{"compound": "Cmc2_1 Bi2GeO5(100) covered by Fd-3m MgIn2S4(100)", "method": "r2SCAN+rVV10 with HSE06 band edges", "VBO (film relative to the substrate) [eV]": 0.861, "CBO (film relative to the substrate) [eV]": 0.0558}
{"compound": "Pmc2_1 AlGaN2(100) [wurtzite (11-20)] covered by P3_121 AlPO4(10-10)", "method": "r2SCAN+rVV10 with HSE06 band edges", "VBO (film relative to the substrate) [eV]": -3.93, "CBO (film relative to the substrate) [eV]": -0.474}
{"compound": "Gd3ZrO", "space_group": "Pm-3m", "method": "r2SCAN", "shear modulus [GPa]": 38, "Young modulus [GPa]": 95}
{"compound": "Fm-3m NaCl(110)/R-3m RbLaO2(10-14)", "method": "r2SCAN+rVV10", "work of interfacial separation [J m⁻²]": 0.405, "closest atomic contact across the interface [Å]": 2.39, "dipole-induced potential shift at the interface [eV]": 1.27}
{"compound": "Pnma NaMgF3(010)/Cm AlGa3N4(010) [wurtzite (11-20)]", "method": "r2SCAN+rVV10", "work of interfacial separation [J m⁻²]": 1.67, "closest atomic contact across the interface [Å]": 1.85, "dipole-induced potential shift at the interface [eV]": -1.10}
{"compound": "Fd-3m Ge(100) with a Fm-3m ThP(100) overlayer, fit 4", "method": "r2SCAN+rVV10 with HSE06 band edges", "remark": "this method failed a lab check: a barrier's change between two metals on one substrate", "Ec − EF at the interface [eV]": 0.845, "EF − Ev at the interface [eV]": -0.174}
{"compound": "F-43m ZnTe(111)B/Immm CsO(010)", "method": "r2SCAN+rVV10", "work of interfacial separation [J m⁻²]": 0.752, "closest atomic contact across the interface [Å]": 1.88, "dipole-induced potential shift at the interface [eV]": 1.97}
{"compound": "Fm-3m NaBr(110)/P-4m2 InGaAs2(100) [zincblende (110)], fit 2", "method": "r2SCAN+rVV10", "work of interfacial separation [J m⁻²]": 0.677, "closest atomic contact across the interface [Å]": 2.85, "dipole-induced potential shift at the interface [eV]": -0.836}
{"compound": "GaAl3N4", "space_group": "P-43m", "system": "partner: Ag(001)", "method": "r2SCAN+rVV10", "work of adhesion to Ag(001) (r2SCAN+rVV10) [J m⁻²]": 1.22, "adhesion-to-cohesion ratio for contact with silver (001) at the r²SCAN-rVV10 level": 0.48}
{"compound": "R-3c NdAlO3(10-14)/R-3c LaAlO3(10-14), fit 2", "method": "r2SCAN+rVV10", "work of interfacial separation [J m⁻²]": 3.66, "closest atomic contact across the interface [Å]": 1.89, "dipole-induced potential shift at the interface [eV]": 0.116}
{"compound": "P2/c InNbO4(010)/P6_3mc ZnO(10-10)", "method": "r2SCAN+rVV10", "work of interfacial separation [J m⁻²]": 1.86, "closest atomic contact across the interface [Å]": 1.98, "dipole-induced potential shift at the interface [eV]": -0.179}
{"compound": "HfC contact to Ga2AsSb(110)", "method": "r2SCAN", "interface energy [J m⁻²]": 0.446}
{"compound": "Pnma PtGe(001) on P-3m1 MgCl2(0001)", "method": "r2SCAN+rVV10 with HSE06 band edges", "remark": "this method failed a lab check: a barrier's change between two metals on one substrate", "Ec − EF at the interface [eV]": 2.55, "EF − Ev at the interface [eV]": 4.45}
{"compound": "InxGa1−xAs (x = 0.4375)/GaAs1−xSbx (x = 0.8125) grown on In0.375Al0.625As(001)", "method": "HSE06 + spin-orbit coupling", "CBO (second layer relative to the first layer) [eV]": 0.687, "VBO (first layer relative to the second layer) [eV]": -0.733, "calculated energy gap of the first layer [eV]": 0.719, "calculated energy gap of the second layer [eV]": 0.673}
{"compound": "Ca on Ga2AsSb(001)", "method": "r2SCAN", "interface energy [J m⁻²]": -3.67}
{"compound": "V2Be3Si", "space_group": "R-3m", "method": "r2SCAN", "shear modulus [GPa]": 183, "Young modulus [GPa]": 414}